Relaxed structures from a DFT study of a Ga vacancy near the interface of Al2O3 on In0.5Ga0.5As(110)

They can include metastable forms and reference structures, such as a clean host or a free molecule. Learned potentials proposed many of the starting structures, and made any amorphous part.

A periodic cell (Al60As54Ga29H4In24O90, charge -2, net moment 1 μB), relaxed in r2SCAN:
261
Lattice="11.849 0 0 0 12.4576 0 0.4713 -0.3127 30.4117" pbc="T T T"
As 1.594 4.169 0.22
As 1.582 8.308 0.22
As 7.329 8.411 0.168
As 1.602 0.04 0.336
As 7.614 4.389 0.453
Ga 3.02 6.249 0.539
Ga 8.823 6.572 0.633
As 7.792 0.035 0.733
Ga 9.086 2.311 0.658
Ga 8.896 10.198 0.666
Ga 2.711 2.142 0.942
Ga 2.676 10.367 0.909
H 8.66 0.134 1.971
In 0.162 4.198 2.432
In 0.076 0.016 2.489
In 5.995 4.266 2.535
In 0.196 8.303 2.455
In 6.019 8.289 2.459
In 5.909 -0.017 2.6
As 4.346 6.274 2.642
As 10.361 6.277 2.558
As 10.381 10.336 2.631
As 4.438 2.139 2.666
As 4.376 10.342 2.671
As 10.405 2.143 2.757
As 1.651 -0.001 4.639
As 1.655 4.178 4.632
As 7.597 4.155 4.636
Ga 8.97 6.237 4.647
As 7.572 8.295 4.611
As 7.555 -0.006 4.687
Ga 3.016 2.092 4.718
Ga 3.047 6.238 4.712
As 1.656 8.296 4.657
Ga 3.009 10.375 4.742
Ga 8.941 10.371 4.66
Ga 8.958 2.07 4.752
In 11.901 -0.026 6.718
In 6.004 4.126 6.729
In 11.898 4.119 6.709
As 10.296 6.197 6.75
In 5.996 8.268 6.726
In 11.882 8.284 6.711
As 10.283 10.362 6.742
In 5.985 -0.025 6.791
As 10.295 2.042 6.84
As 4.381 2.056 6.788
As 4.392 6.194 6.773
As 4.392 10.347 6.795
As 1.641 -0.061 8.812
Ga 2.985 2.031 8.844
As 1.613 4.102 8.825
As 7.573 4.093 8.843
Ga 2.997 6.178 8.81
Ga 8.939 6.176 8.841
As 7.568 8.247 8.837
As 1.621 8.25 8.807
Ga 8.919 10.337 8.814
As 7.548 -0.048 8.902
Ga 8.938 2.014 8.917
Ga 3.009 10.314 8.854
In 11.889 -0.101 10.889
As 4.334 1.996 10.926
In 5.945 4.061 10.904
In 11.849 4.063 10.911
As 4.355 6.152 10.86
As 10.27 6.153 10.944
In 11.88 8.252 10.901
As 4.402 10.274 10.914
As 10.251 10.308 10.88
In 5.945 -0.065 10.997
As 10.268 1.974 11.017
In 5.995 8.199 10.955
Ga 2.947 6.163 12.877
As 1.712 12.285 12.93
Ga 2.958 1.972 12.996
As 7.469 4.012 13.037
As 1.628 4.061 12.966
Ga 8.843 6.075 13.007
As 1.583 8.239 13.005
Ga 3.115 10.229 13.021
Ga 8.948 10.305 12.998
As 7.488 -0.102 13.121
Ga 8.87 1.945 13.104
As 7.561 8.193 13.064
In 11.754 12.111 14.782
As 4.268 6.21 14.911
As 10.264 6.037 15.034
In 11.593 8.332 14.953
As 4.244 1.944 15.138
As 10.455 1.902 15.072
In 11.95 4.031 15.085
In 5.746 4.083 15.065
As 4.533 10.268 15.146
As 9.946 10.309 15.175
In 6.101 8.134 15.278
In 6.121 0.057 15.415
Ga 2.546 6.331 16.646
Ga 2.748 9.857 16.798
As 7.568 3.614 16.938
As 1.583 12.135 16.949
Ga 2.696 1.979 17.064
Ga 8.968 5.861 17.114
As 1.045 8.141 17.126
As 1.44 4.161 17.345
Ga 9.849 1.516 17.45
As 6.899 7.023 17.515
As 7.425 1.218 17.596
H 6.727 4.084 18.082
H 3.499 9.485 18.218
O 10.721 9.912 18.22
O 3.503 6.635 18.272
O 10.788 2.785 18.536
Al 11.541 11.358 18.503
O 10.673 0.387 18.838
O 3.462 1.458 18.866
O 9.945 5.458 18.855
O 5.007 4.089 19.139
Al 11.358 4.413 19.144
Al 2.246 0.113 19.332
Al 3.844 5.355 19.402
Al 3.929 7.975 19.374
O 8.134 9.961 19.407
Al 7.197 8.474 19.516
O 5.321 9.087 19.53
Al 9.902 9.267 19.588
O 8.942 7.776 19.835
O 0.927 11.235 19.771
O 6.345 11.614 19.923
Al 11.259 1.734 19.953
Al 4.068 2.719 19.973
O 1.199 1.371 20.239
O 2.824 4.115 20.211
Al 9.043 6.131 20.239
O 3.335 11.272 20.203
O 2.377 8.378 20.316
Al 4.997 10.628 20.322
Al 6.298 4.068 20.378
O 0.737 5.71 20.382
O 4.58 6.62 20.415
O 5.984 2.361 20.512
O 7.419 5.419 20.518
Al 1.985 10.107 20.544
Al 6.423 0.703 20.65
O 11.405 8.561 20.675
Al 8.257 11.151 20.674
O 11.058 3.589 20.771
O 10.015 10.663 20.841
Al 0.874 7.415 20.852
O 8.148 0.515 21.017
O 6.824 7.972 21.329
Al 1.694 4.631 21.472
Al 5.968 6.401 21.513
O 10.729 1.136 21.62
O 3.61 2.117 21.626
Al 1.922 1.794 21.782
O 5.463 4.589 21.849
O 9.886 5.95 21.844
Al 11.215 9.951 21.925
O 5.368 0.393 22.008
O 1.269 9.994 22.149
O 5.054 10.185 22.08
Al 9.071 1.392 22.178
Al 10.261 4.218 22.216
O 7.779 10.49 22.32
O 1.222 3.207 22.512
Al 6.526 9.239 22.499
O 8.811 3.132 22.563
O 2.688 5.45 22.68
O 0.651 7.068 22.684
O 1.48 0.496 22.921
Al 4.922 1.96 22.911
Al 11.534 0.405 23.019
Al 10.711 7.17 22.96
O 5.243 6.648 23.101
O 10.507 8.882 23.189
Al 4.855 11.618 23.197
Al 4.397 5.053 23.289
O 11.113 11.241 23.298
O 8.987 0.438 23.668
O 11.192 4.382 23.69
Al 2.032 9.671 23.694
O 6.529 1.972 23.849
O 2.955 8.187 23.82
Al 2.029 6.625 23.879
Al 8.031 11.364 23.864
O 4.351 3.416 23.971
O 4.168 0.736 24.074
Al 7.671 3.307 24.069
O 6.213 8.75 24.147
O 3.277 10.907 24.101
O 6.345 11.7 24.171
O 11.229 1.56 24.312
Al 0.528 2.983 24.265
Al 2.434 0.542 24.437
Al 4.596 7.661 24.365
O 6.968 4.754 24.6
O 10.201 6.698 24.585
Al 10.795 10.039 24.582
O 2.131 2.221 24.908
O 3.689 6.019 24.871
O 0.766 9.664 24.895
O 8.939 10.292 24.92
Al 6.107 0.691 25.234
Al 9.548 1.282 25.2
Al 11.305 5.33 25.228
O 8.892 2.94 25.308
O 0.989 6.381 25.364
Al 3.759 2.787 25.506
O 12.157 3.832 25.819
Al 6.633 8.497 25.855
Al 3.399 11.016 25.942
O 2.151 -0.193 26.004
O 7.796 0.525 25.955
O 7.6 6.998 26.021
Al 9.352 7.017 26.117
O 4.913 8.132 26.09
Al 6.919 5.305 26.239
O 5.06 1.785 26.285
O 5.005 11.445 26.276
O 10.848 10.303 26.378
Al 3.859 5.593 26.603
O 3.055 3.977 26.685
O 10.288 5.648 26.737
O 2.623 9.654 26.744
Al 0.756 9.882 26.732
Al 9.034 10.089 26.743
O 10.15 1.446 26.846
O 7.202 9.802 26.882
Al 9.067 3.046 27.13
O 5.448 5.406 27.055
Al 1.261 6.785 27.114
Al 1.382 3.643 27.208
O 9.511 8.356 27.243
O 7.816 4.319 27.431
O 2.979 6.94 27.412
Al 3.833 8.54 27.47
O 12.216 8.232 27.557
Al 8.004 0.36 27.728
Al 5.832 10.727 27.66
Al 1.825 0.292 27.792
O 1.019 1.962 27.775
O 0.815 5.247 27.93
O 0.689 11.321 27.899
O 9.129 11.452 27.912
Al 5.013 1.199 28.044
O 3.461 0.507 28.241
O 6.351 -0.121 28.26
Al 11.151 1.817 28.258
O 8.103 2.021 28.271
O 10.476 3.498 28.295
Al 10.923 5.196 28.339
O 4.821 9.559 28.438
Al 10.717 8.232 28.593
Al 10.851 11.389 28.618
Al 6.986 3.357 28.8
O 5.472 2.587 28.947
O 10.956 0.509 29.334
O 10.526 6.593 29.332
O 10.613 9.787 29.444
H 4.569 5.936 29.809

A periodic cell (Al60As54Ga29H4In24O90, charge -2, net moment 1 μB), relaxed in r2SCAN:
261
Lattice="11.849 0 0 0 12.4576 0 0.4713 -0.3127 30.4117" pbc="T T T"
As 1.593 4.171 0.217
As 1.582 8.314 0.22
As 7.326 8.416 0.17
As 1.605 0.044 0.334
As 7.607 4.392 0.457
Ga 3.019 6.253 0.538
Ga 8.818 6.576 0.637
As 7.789 0.039 0.731
Ga 9.084 2.32 0.663
Ga 8.892 10.2 0.675
Ga 2.714 2.147 0.944
Ga 2.678 10.371 0.913
H 8.663 0.142 1.966
In 0.161 4.201 2.431
In 0.078 0.021 2.492
In 5.991 4.269 2.544
In 0.195 8.306 2.457
In 6.016 8.293 2.464
In 5.911 -0.014 2.606
As 4.343 6.278 2.641
As 10.359 6.281 2.557
As 10.382 10.341 2.633
As 4.436 2.142 2.669
As 4.375 10.347 2.676
As 10.403 2.146 2.759
As 1.647 0.004 4.647
As 1.653 4.183 4.631
As 7.598 4.161 4.639
Ga 8.97 6.243 4.65
As 7.572 8.302 4.613
As 7.557 0 4.69
Ga 3.014 2.097 4.722
Ga 3.045 6.244 4.713
As 1.655 8.301 4.658
Ga 3.008 10.381 4.749
Ga 8.943 10.377 4.665
Ga 8.959 2.075 4.758
In 11.904 -0.019 6.735
In 6.005 4.133 6.734
In 11.898 4.127 6.713
In 5.997 8.277 6.731
In 11.883 8.292 6.717
As 10.284 10.37 6.746
In 5.987 -0.017 6.796
As 10.296 2.05 6.845
As 4.383 2.063 6.788
As 4.394 6.202 6.771
As 10.296 6.206 6.75
As 4.392 10.356 6.799
As 1.639 -0.051 8.833
Ga 2.987 2.039 8.845
As 1.617 4.112 8.824
As 7.574 4.103 8.847
Ga 2.999 6.188 8.809
Ga 8.94 6.188 8.844
As 1.627 8.262 8.807
As 7.569 8.259 8.841
Ga 8.922 10.349 8.822
As 7.55 -0.037 8.905
Ga 8.94 2.024 8.924
Ga 3.013 10.328 8.863
In 11.903 -0.089 10.93
As 4.334 2.003 10.925
In 5.942 4.073 10.908
In 11.857 4.075 10.914
As 4.356 6.166 10.858
As 10.285 6.17 10.936
In 11.89 8.271 10.904
As 4.399 10.291 10.926
As 10.26 10.325 10.884
In 5.949 -0.052 11.004
As 10.277 1.986 11.019
In 5.994 8.214 10.961
Ga 2.945 6.18 12.874
Ga 2.963 1.974 13.001
As 7.495 4.037 13.021
As 1.637 4.071 12.964
Ga 8.863 6.096 12.997
As 1.583 8.258 13.013
Ga 3.108 10.259 13.036
Ga 8.964 10.319 13.005
As 1.685 12.3 12.999
As 7.504 -0.088 13.119
Ga 8.882 1.96 13.106
As 7.575 8.208 13.057
As 4.269 6.24 14.902
In 11.758 12.101 14.918
In 5.777 4.133 15.036
As 10.28 6.037 15.028
In 11.587 8.345 14.963
As 10.461 1.913 15.077
As 4.301 1.998 15.102
In 11.971 4.032 15.093
As 4.542 10.293 15.154
As 9.924 10.303 15.195
In 6.1 8.159 15.258
In 6.123 0.081 15.399
Ga 2.538 6.352 16.635
Ga 2.741 9.932 16.809
As 7.564 3.626 16.943
Ga 2.755 1.943 17.02
As 1.617 12.208 16.986
Ga 8.973 5.85 17.097
As 1.059 8.182 17.123
As 1.49 4.162 17.33
Ga 9.861 1.548 17.454
As 6.904 7.026 17.486
As 7.431 1.229 17.602
H 6.71 4.106 18.073
H 3.487 9.48 18.23
O 3.504 6.632 18.262
O 10.672 9.892 18.258
O 10.852 2.802 18.509
O 9.961 5.439 18.844
O 10.583 0.447 18.941
O 3.454 1.447 18.887
O 4.993 4.071 19.144
Al 11.402 4.43 19.121
Al 11.148 11.283 19.099
Al 2.186 0.125 19.316
Al 3.833 5.345 19.387
Al 3.913 7.973 19.358
Al 7.153 8.418 19.522
O 5.318 9.073 19.53
O 8.149 9.88 19.477
Al 9.86 9.104 19.552
O 8.889 7.675 19.822
O 0.891 11.238 19.841
O 6.38 11.581 19.935
Al 11.247 1.803 19.983
Al 4.043 2.71 19.98
O 2.813 4.115 20.219
Al 9.034 6.043 20.236
O 3.326 11.261 20.195
O 1.175 1.384 20.258
O 2.353 8.366 20.31
Al 4.994 10.62 20.312
Al 6.275 4.048 20.384
O 0.724 5.695 20.383
O 4.567 6.613 20.408
O 5.972 2.349 20.54
O 7.408 5.376 20.524
Al 1.996 10.101 20.542
Al 6.416 0.695 20.636
O 11.344 8.518 20.679
O 10.129 10.753 20.7
Al 8.222 11.15 20.655
O 11.033 3.59 20.763
Al 0.859 7.402 20.849
O 8.14 0.499 21.033
O 6.813 7.944 21.335
Al 1.691 4.623 21.48
Al 5.945 6.382 21.517
O 3.595 2.119 21.643
O 10.723 1.157 21.651
Al 1.911 1.788 21.794
O 9.876 5.925 21.849
O 5.44 4.581 21.851
Al 11.227 9.938 21.913
O 5.346 0.372 21.983
O 1.261 9.951 22.143
O 5.077 10.172 22.068
Al 9.058 1.387 22.192
Al 10.254 4.199 22.23
O 7.842 10.46 22.304
O 1.202 3.201 22.519
Al 6.548 9.227 22.493
O 8.8 3.124 22.576
O 2.677 5.439 22.692
O 0.638 7.06 22.68
O 1.47 0.485 22.933
Al 4.922 1.945 22.906
Al 11.523 0.404 23.037
Al 10.695 7.159 22.951
O 5.234 6.634 23.107
O 10.479 8.879 23.154
Al 4.852 11.6 23.181
Al 4.387 5.04 23.299
O 11.092 11.227 23.262
O 8.995 0.426 23.678
O 11.18 4.37 23.705
Al 2.033 9.656 23.692
O 6.525 1.947 23.843
O 2.952 8.173 23.816
Al 2.021 6.617 23.883
Al 8.04 11.353 23.858
O 4.355 3.404 23.978
O 4.172 0.715 24.071
Al 7.655 3.29 24.08
O 6.222 8.74 24.138
O 3.287 10.883 24.09
O 6.352 11.68 24.138
O 11.23 1.545 24.343
Al 0.522 2.976 24.281
Al 2.435 0.548 24.439
Al 4.593 7.653 24.364
O 6.958 4.741 24.609
O 10.203 6.706 24.585
Al 10.784 10.027 24.565
O 2.135 2.222 24.911
O 3.684 6.011 24.878
O 0.754 9.655 24.876
O 8.933 10.271 24.911
Al 6.084 0.648 25.24
Al 9.536 1.27 25.217
Al 11.303 5.329 25.234
O 8.88 2.927 25.318
O 0.983 6.382 25.366
Al 3.762 2.789 25.516
O 12.16 3.833 25.829
Al 6.635 8.495 25.849
Al 3.409 11.017 25.931
O 2.15 -0.202 25.995
O 7.787 0.501 25.953
O 7.599 6.996 26.02
Al 9.351 7.019 26.119
O 4.912 8.138 26.082
Al 6.916 5.304 26.244
O 5.021 11.465 26.249
O 5.059 1.781 26.284
O 10.845 10.305 26.353
Al 3.855 5.592 26.611
O 3.054 3.976 26.696
O 10.283 5.648 26.738
O 2.621 9.656 26.725
Al 0.749 9.886 26.718
Al 9.037 10.089 26.739
O 10.134 1.438 26.864
O 7.202 9.804 26.874
Al 9.059 3.046 27.139
O 5.446 5.415 27.06
Al 1.256 6.789 27.117
Al 1.381 3.643 27.224
O 9.512 8.36 27.243
O 7.812 4.322 27.438
O 2.976 6.945 27.41
Al 3.828 8.544 27.461
O 12.213 8.239 27.551
Al 5.836 10.735 27.646
Al 8.007 0.358 27.73
Al 1.822 0.284 27.793
O 1.015 1.957 27.776
O 0.811 5.253 27.933
O 0.681 11.318 27.891
O 9.134 11.448 27.912
Al 5.012 1.2 28.045
O 3.463 0.493 28.225
O 6.35 -0.12 28.257
Al 11.148 1.815 28.268
O 8.089 2.021 28.271
O 10.474 3.498 28.295
Al 10.919 5.198 28.342
O 4.812 9.576 28.416
Al 10.717 8.234 28.595
Al 10.851 11.389 28.632
Al 6.978 3.359 28.806
O 5.461 2.591 28.947
O 10.962 0.507 29.343
O 10.524 6.596 29.331
O 10.614 9.787 29.448
H 4.565 5.937 29.804

A periodic cell (Al60As54Ga29H4In24O90, charge -3), relaxed in r2SCAN:
261
Lattice="11.849 0 0 0 12.4576 0 0.4713 -0.3127 30.4117" pbc="T T T"
As 1.649 8.366 0.227
As 7.338 8.451 0.205
As 1.663 0.111 0.33
As 1.673 4.233 0.252
As 7.703 0.011 0.431
Ga 9.732 2.809 0.529
As 7.659 4.369 0.486
Ga 3.088 6.308 0.568
Ga 8.775 6.579 0.636
Ga 8.849 10.294 0.679
Ga 2.725 10.43 0.929
Ga 2.8 2.204 0.958
H 8.734 0.736 1.291
In 0.201 8.36 2.426
In 6.081 0.007 2.491
In 0.111 0.079 2.471
In 0.236 4.24 2.469
In 6.039 4.289 2.539
As 10.39 6.309 2.538
In 6.037 8.337 2.481
As 10.402 10.406 2.606
As 4.526 2.135 2.682
As 4.4 6.306 2.675
As 4.442 10.426 2.683
As 10.45 2.19 2.825
As 1.688 0.037 4.638
As 7.642 4.2 4.649
Ga 9.02 6.279 4.636
As 1.69 8.345 4.632
As 7.626 8.343 4.614
As 7.624 0.035 4.659
Ga 3.079 2.112 4.711
As 1.724 4.213 4.66
Ga 3.085 6.289 4.722
Ga 3.056 10.423 4.735
Ga 9.006 10.417 4.653
Ga 9.001 2.117 4.784
In 6.034 0.01 6.748
In 11.948 0.01 6.721
In 6.045 4.169 6.728
In 11.94 4.152 6.713
As 10.344 6.236 6.749
In 6.05 8.31 6.723
In 11.935 8.322 6.698
As 10.333 10.397 6.749
As 4.431 2.091 6.792
As 4.438 6.241 6.783
As 4.436 10.384 6.796
As 10.338 2.076 6.868
As 1.679 -0.028 8.829
Ga 3.03 2.06 8.841
As 1.659 4.135 8.828
As 7.612 4.128 8.848
Ga 3.04 6.214 8.811
Ga 8.983 6.211 8.837
As 1.667 8.287 8.803
As 7.612 8.283 8.844
Ga 8.964 10.374 8.813
As 7.584 -0.016 8.882
Ga 8.976 2.045 8.929
Ga 3.055 10.352 8.854
In 11.937 -0.072 10.919
As 4.369 2.021 10.929
In 5.978 4.091 10.903
In 11.891 4.091 10.908
As 4.389 6.184 10.866
As 10.319 6.187 10.939
In 11.924 8.29 10.892
As 4.433 10.307 10.926
As 10.292 10.343 10.883
In 5.985 -0.036 10.98
As 10.309 2.002 11.026
In 6.029 8.231 10.954
Ga 2.971 6.193 12.874
Ga 2.994 1.985 13
As 7.52 4.046 13.025
As 1.664 4.082 12.965
Ga 8.89 6.106 12.995
As 1.61 8.271 13.009
Ga 3.138 10.271 13.032
Ga 8.991 10.332 12.998
As 1.715 12.311 12.995
As 7.529 -0.077 13.106
Ga 8.91 1.969 13.105
As 7.601 8.219 13.059
As 4.285 6.246 14.909
In 11.783 12.108 14.907
In 5.793 4.137 15.033
As 10.295 6.043 15.034
In 11.608 8.351 14.952
As 10.485 1.917 15.076
As 4.319 2.002 15.109
In 11.99 4.038 15.086
As 4.563 10.302 15.156
As 9.948 10.312 15.189
In 6.118 8.166 15.256
In 6.15 0.088 15.386
Ga 2.546 6.346 16.636
Ga 2.76 9.936 16.81
As 7.57 3.625 16.946
Ga 2.764 1.938 17.025
As 1.627 12.206 16.984
Ga 8.975 5.846 17.096
As 1.074 8.186 17.114
As 1.494 4.158 17.33
Ga 9.874 1.545 17.45
As 6.907 7.025 17.485
As 7.447 1.226 17.591
H 6.715 4.095 18.08
H 3.494 9.477 18.231
O 3.5 6.62 18.271
O 10.643 9.88 18.264
O 10.867 2.789 18.513
O 9.952 5.425 18.845
O 10.571 0.436 18.949
O 3.439 1.435 18.895
O 4.978 4.057 19.15
Al 11.397 4.42 19.132
Al 11.12 11.267 19.112
Al 2.168 0.112 19.321
Al 3.817 5.328 19.396
Al 3.901 7.956 19.373
Al 7.132 8.399 19.54
O 5.301 9.06 19.548
O 8.127 9.862 19.494
Al 9.838 9.087 19.558
O 8.867 7.656 19.833
O 0.873 11.219 19.833
O 6.359 11.573 19.949
Al 11.231 1.789 20
Al 4.031 2.692 19.993
O 2.795 4.095 20.222
Al 9.013 6.02 20.234
O 3.305 11.246 20.199
O 1.158 1.365 20.268
O 2.333 8.348 20.308
Al 4.974 10.61 20.328
Al 6.257 4.022 20.392
O 0.704 5.671 20.373
O 4.549 6.594 20.422
O 5.955 2.321 20.518
O 7.387 5.353 20.528
Al 1.975 10.085 20.543
Al 6.396 0.673 20.679
O 11.326 8.5 20.672
O 10.11 10.738 20.706
Al 8.2 11.132 20.671
O 11.008 3.571 20.768
Al 0.839 7.381 20.846
O 8.12 0.477 21.065
O 6.789 7.92 21.35
Al 1.666 4.597 21.483
Al 5.924 6.354 21.534
O 10.702 1.139 21.669
O 3.578 2.106 21.656
Al 1.893 1.766 21.809
O 9.855 5.9 21.838
O 5.416 4.551 21.856
Al 11.21 9.921 21.918
O 5.315 0.353 22.006
O 1.24 9.93 22.142
O 5.052 10.16 22.079
Al 9.04 1.361 22.229
Al 10.221 4.174 22.236
O 7.816 10.438 22.313
O 1.176 3.181 22.523
Al 6.518 9.209 22.505
O 8.771 3.099 22.582
O 2.654 5.419 22.684
O 0.613 7.033 22.667
O 1.441 0.464 22.938
Al 4.887 1.918 22.946
Al 10.67 7.139 22.936
Al 11.495 0.385 23.063
O 5.213 6.597 23.124
O 10.457 8.858 23.144
Al 4.819 11.58 23.212
Al 4.356 5.01 23.308
O 11.073 11.203 23.267
O 8.981 0.398 23.713
O 11.149 4.346 23.703
Al 2.008 9.63 23.697
O 2.926 8.145 23.8
O 6.498 1.915 23.862
Al 1.993 6.591 23.883
Al 8.017 11.332 23.87
O 4.322 3.382 23.999
O 4.124 0.689 24.08
Al 7.635 3.251 24.1
O 6.179 8.717 24.142
O 3.255 10.854 24.096
O 6.334 11.665 24.15
Al 0.489 2.955 24.295
O 11.21 1.515 24.374
Al 4.556 7.623 24.37
Al 2.391 0.532 24.453
O 6.945 4.711 24.608
O 10.157 6.683 24.553
Al 10.761 10 24.569
O 2.102 2.206 24.916
O 3.633 5.982 24.876
O 0.719 9.61 24.869
O 8.911 10.229 24.899
Al 11.272 5.317 25.228
Al 6.076 0.613 25.291
Al 9.513 1.219 25.293
O 8.859 2.882 25.327
O 0.947 6.374 25.355
Al 3.723 2.768 25.542
O 12.14 3.833 25.822
Al 6.589 8.461 25.853
Al 3.36 11.009 25.945
O 2.089 -0.225 25.994
O 7.769 0.469 26.005
O 7.558 6.967 26.009
Al 9.309 7.011 26.087
O 4.873 8.096 26.085
Al 6.882 5.269 26.246
O 4.981 11.446 26.226
O 5.036 1.772 26.291
O 10.822 10.294 26.359
Al 3.801 5.559 26.613
O 2.998 3.946 26.716
O 10.273 5.686 26.718
O 2.595 9.614 26.698
Al 0.732 9.845 26.716
Al 8.987 10.06 26.722
O 10.102 1.407 26.94
O 7.152 9.78 26.854
O 5.398 5.384 27.033
Al 9.023 3.014 27.143
Al 1.215 6.76 27.116
O 9.47 8.344 27.213
Al 1.31 3.61 27.25
O 7.771 4.302 27.442
O 2.935 6.916 27.41
O 12.174 8.209 27.545
Al 3.79 8.514 27.462
Al 5.795 10.723 27.627
Al 1.748 0.278 27.823
Al 7.988 0.329 27.827
O 0.936 1.948 27.841
O 0.772 5.237 27.944
O 0.696 11.246 27.891
O 9.093 11.39 27.882
Al 4.973 1.204 28.056
O 6.28 -0.129 28.229
O 3.412 0.507 28.179
O 10.428 3.537 28.176
O 8.055 2.017 28.295
Al 10.871 5.207 28.323
O 4.773 9.565 28.398
Al 11.062 1.821 28.46
Al 10.664 8.211 28.58
Al 10.829 11.301 28.553
Al 6.969 3.345 28.849
O 5.437 2.584 28.974
O 10.959 0.351 29.334
O 10.48 6.589 29.326
O 10.585 9.744 29.43
H 4.641 6.015 29.838
